First-principles data

β-Ga2O3 [C2/m], Zn on Ga's site next to a vacancy of Ga, in the lowest form on its migration path | GGA-PBEsol (remark: the pair may not be bound; a rival form or path lies close; not checked against measurements) | min eig(Pij), elastic dipole tensor, q = -4, EF − E_VBM = 0 (positive for expansion) 1.9 eV | elastic dipole P_mid (intermediate eigenvalue, positive for outward expansion of the crystal), charge -4, EF = VBM 10.5 eV | maximum eigenvalue of the elastic dipole tensor Pij for q = -4 and EF = E_VBM (positive = expansive) 14.6 eV
NaCl-type MgO with 4 Be substituted for Mg per 16 formula units, one quasi-random atomic arrangement, (001) film strained 0% along both in-plane directions, symmetry P1, pseudo-cubic axes ordered a ≤ b | PBEsol on r²SCAN+rVV10 geometries (remark: this method missed its lab check) | electronic dielectric constant along a 3.17 | high-frequency relative permittivity ε∞ in the b direction 3.18 | ε∞ along c 3.17
Ti(OiPr)4 adsorbed on bare W(110), 0.67 intact molecules per nm² | vdW-DF2 | shortest Ti(adsorbate)-W(surface) bond length 2.75 Å
H-covered Si(110), neutral Sb atom on Si's site, 1.25 nm² cell | r²SCAN+rVV10 (remark: this method missed its lab check) | segregation energy from the sixth atomic layer to the top atomic layer (negative if favourable) 0.49 eV | segregation energy from the sixth atomic layer to the second atomic layer (negative if favourable) 0.09 eV | segregation energy from the sixth atomic layer to the third atomic layer (negative if favourable) 0.02 eV | segregation energy from the sixth atomic layer to the fourth atomic layer (negative if favourable) -0.01 eV | segregation energy from the sixth atomic layer to the top atomic layer, with that site's H gone to the gas as ½ H2 (negative if favourable) -1.17 eV
interstitial O in amorphous InGaZnO4 of low density (4.75 g/cm³), at a site where it rests at charge 0 as a peroxide ion, with O bonded to Ga at 1.84 Å, and O bonded to Zn at 1.90 Å, In at 2.18 Å | r²SCAN (remark: a learned potential made the glass; not checked against measurements, and a related check on crystals missed; a single hole may be bound too weakly; one site in one model) | (0/−1) thermodynamic transition level below the conduction band edge 0.67 eV | (−1/−2) thermodynamic transition level below the conduction band edge 1.00 eV | acceptor ionization energy (0/−1) 0.81 eV | (−1/−2) thermodynamic transition level above the valence band edge 0.48 eV
reaction cod* → cyclo[CCH2CH2CHCHCH2CH2CH]* + H* on Ru(0001), cod: 1,5-cyclooctadiene | harmonic transition-state theory on r²SCAN+rVV10//rev-vdW-DF2 (remark: the same calculation in rev-vdW-DF2 missed its lab check on barriers) | lg(k_fwd/s⁻¹) at 200 °C 12.5 | lg(k_fwd/s⁻¹) at 300 °C 12.6 | lg(k_fwd/s⁻¹) at 400 °C 12.7 | lg(k_rev/s⁻¹) at 300 °C, site-normalised, unit coverages 7.5 | log10 of the reactive sticking probability at 300 °C 0.0
non-crystalline HfO2 with 6.7 surface OH groups per square nanometer, reaction O-H* + HfCp2Me2 → O-Hf(C5H5)2Me* + CH4 (HfCp2Me2 = bis(cyclopentadienyl)dimethylhafnium) at a full inhibitor layer of acetylacetone (enol) (bound by Hacac + OH* → C5H7O2* + H2O; 3.3 per nm²), 1.19 nm² periodic slab, gas held at 10 Pa | transition-state theory on r²SCAN+rVV10 (remark: not checked against measurements; a surface atom is drawn up, over an unknown barrier; an unconfirmed saddle; one patch of a glass that a learned potential made; with estimated vibrations) | base-10 logarithm of the Arrhenius A factor for reaction from the adsorbed precursor state in s⁻¹ at 250 °C 11.3 | log10 of the rate constant from the adsorbed state in s⁻¹ at 250 °C -11.4
an O vacancy with added 2 F near the interface of amorphous Al2O3 on amorphous InGaZnO4, 0.4 Å into the amorphous Al2O3 from interface 2 | r²SCAN (remark: one site in one model; includes a wider rearrangement of the stack; not checked against measurements) | binding energy against dissociation into 2 free F atoms (positive = bound), with charge 0 conserved 11.21 eV
gas-phase ion-pair formation e⁻ + tBuCOOH → (CH3)3CCO2⁺ (as loosely held pieces) + H⁻ + e⁻, parent molecule: pivalic acid | PBE0-D3(BJ)//ωB97X-D3(BJ) (remark: not checked against measurements) | 0 K thermochemical threshold energy 9.59 eV
gaseous TaO(OH)3, name: trihydroxooxotantalum | ωB97M-V//ωB97X-D3(BJ) (remark: not checked against measurements) | first vertical ionization energy 11.55 eV | adiabatic ionization energy (AIE) 10.04 eV
amorphous oxide with a metal composition of In:Ga:Zn = 1:1:4, O atom (neighbours Zn at 1.99 Å (which has 4 O), Zn at 2.16 Å (5 O), In at 2.21 Å (5 O), In at 2.22 Å (6 O); 2.57 Å from the defect) with the most spin in its sphere at interstitial H (charge 0; as H on metal; nearest metals Zn at 1.7 Å, Zn at 1.7 Å, Zn at 3.3 Å, Ga at 3.4 Å and In at 3.5 Å) | LAK on r²SCAN geometries (remark: a learned potential made the glass; the structure isn't a minimum in HSE06; this form is never the stable one in HSE06) | s contribution to the local spin moment in the PAW sphere 0.004 electrons | p-projected spin density integrated over the atomic PAW sphere 0.163 electrons
gas-phase silylation reaction MoO2F2 + SiH4 → MoO2(SiH3)F + HF | PBE0-D3(BJ)//ωB97X-D3(BJ) (remark: not checked against measurements) | singlet TS enthalpy relative to isolated reactants (T = 298 K) 149.1 kJ/mol
otherwise H-covered diamond(001)-2×1, reaction CH3* → CH2* + H* (decomposition of an adsorbed fragment; the group's H moves to a surface C atom that is bonded to its site) at the two atoms of one dimer (C-CH3 and bare C), cell cross-section 1.01 nm² parallel to the surface | transition-state theory on r²SCAN+rVV10 (remark: this method missed its lab check on barriers) | log10 of the rate constant in s⁻¹ at 700 °C 5.1 | log10 of the rate constant in s⁻¹ at 900 °C 6.4 | log10 of the rate constant in s⁻¹ at 1100 °C 7.3
bare (110) face of molybdenum, reaction MoO2Cl2 → MoO2Cl* + Cl* at a full inhibitor layer of methanesulfonic acid (bound by MeSO3H → CH3SO3* + ½ H2; 5.9 per nm²), cell footprint 1.54 nm² | optB88-vdW//r²SCAN+rVV10 (remark: not checked against measurements; includes a rearrangement of the surface; the inhibitors move aside, over an unknown barrier) | reaction energy from the separated reactants to the adsorbed products 0.11 eV
Ni3Sn-type MoRh3, (10-10) single crystal, transport along [0001], fully diffuse surface scattering (p = 0) | r²SCAN + a Boltzmann size-effect model (remark: not checked against measurements; its bulk resistivity comes from a calculation that missed its lab check) | electrical resistivity at T = 295 K for a square cross-section interconnect line with 5 nm width 30.1 μΩ cm | electrical resistivity at T = 295 K for a square cross-section interconnect line with 10 nm width 25.2 μΩ cm | electrical resistivity at T = 295 K for a square cross-section interconnect line with 20 nm width 22.4 μΩ cm
wurtzite AlN containing 16.7 at.% boron relative to total cations, fully relaxed, one Al40B8N48 SQS, uniform switching through the layered hexagonal (P6_3/mmc) structure | HSE06 on r²SCAN+rVV10 geometries (remark: not checked against measurements) | polarisation switching barrier 301.6 meV per formula unit
otherwise hydrogen-covered silicon (110) surface, reaction Si2H6(g) → Si2H5* + H* (dissociative adsorption) at two bonded surface atoms (bare Si and bare Si), cell cross-section 1.25 nm² parallel to the surface | RPBE//r²SCAN+rVV10 (remark: r2SCAN+rVV10 missed its lab check on barriers) | Ea from the adsorbed state 0.29 eV | ΔE‡ measured from the infinitely separated reactants 0.47 eV | activation energy for the back reaction 2.04 eV | energetic span δE, max(Ej − Ei) with state j after state i 0.47 eV
AlH3(N(CH3)3) adsorbed on Al-terminated Al3Ta(110) | detailed balance with unit sticking on rev-vdW-DF2 (remark: this method missed its lab check on binding energies) | log10 of the desorption rate constant in s⁻¹ at 200 °C 1.3 | log10 of the desorption rate constant in s⁻¹ at 300 °C 4.1 | log10 of the desorption rate constant in s⁻¹ at 400 °C 6.1
4H-carborundum, Co_Si, 4H structure, defects on Si(h) at 1 × 10²⁰ cm⁻³, charge -2, 3 unpaired spins, phonon scattering by carriers excluded, 300 K, BTE-RTA | r²SCAN + T-matrix and Boltzmann transport (remark: this method missed its lab check on dopants that give free carriers; the defect's scattering is probably a little low; leaves out scattering by the defect's spin or reorientation) | 50% accumulation frequency of the lattice thermal conductivity 2.6 THz | phonon MFP Λ at κ_cum/κL = 50% 1500 nm
amorphous In-Zn-O with In:Zn = 1:1, Zn atom (bonded to 4 O at 1.97 to 2.05 Å), non-defective cell, melt-quench realization 4 | HSE06 on r²SCAN geometries (remark: such values missed their lab check; a learned potential made the glass; the sign means little, as η is near 1) | electric quadrupole interaction constant C_Q(⁶⁷Zn) 13.2 MHz
HfO2 (polar orthorhombic Pca2₁) doped with Sc on 6.25% of the cation sublattice and charge-balanced by vacancies on 1.56% of O sites, (001) film, in-plane biaxial strain +1%, a single quasi-random Hf30Sc2O63 configuration | r²SCAN+rVV10 | mass per unit volume 9.965 g/cm³ | effective frequency of the polar lattice vibrations 300 cm^-1
α-aluminum(III) oxide, Zn_Al, charge 0, spin 1/2, about C1 symmetry, nucleus: Zn with 6 O at 1.92 to 2.12 Å, part of the defect, 2.08 Å from the atom with the most spin | DD-PBE0 on HSE06 geometries (remark: the isotropic part lacks core polarization) | ⁶⁷Zn isotropic hyperfine interaction A_iso -69.5 MHz | axial hyperfine parameter b(⁶⁷Zn) (where A∥ = a + 2b) 17.3 MHz
H-transfer step from adsorbed CH3C(CH2)OH to the Rh(111) surface, CH3C(CH2)OH* → CH3C(CH)OH* + H* | rev-vdW-DF2 (remark: not checked against measurements) | ΔEr (each adsorbed species calculated separately) -0.17 eV
gaseous WCl5(NH2), name: amidopentachlorotungsten | binary-encounter-Bethe (BEB) theory on Hartree-Fock orbitals with an ωB97M-V threshold (remark: not checked against measurements; Hartree-Fock's electronic state may differ from DFT's) | peak value of the total electron ionisation cross-section Q_ion 21.1 Å² | E(σ_max) for electron-impact ionization 74 eV